Crystal; Space group; Functional; CB effective mass mn* within the layers [mₑ]; m*_DOS (electrons) [mₑ]; Nc at 300 K [cm⁻³]; Energy offset of the next same-spin conduction band [eV]; ΔE from CBM to opposite-spin CBM [eV]; Valence-band hole effective mass [mₑ]
Cl2 I1 Ti1; P1̄, No. 2; r2SCAN+U+rVV10; 4.2; 6.0; 3.7e+20; 0.03; 0.60; 5.1